Calculated properties

Zr6NS [R32] by DFT-r2SCAN => ⟨q_Bader⟩(Zr) 0.67 e, ⟨q_Bader⟩(N) -2.02 e, ⟨q_Bader⟩(S) -2.01 e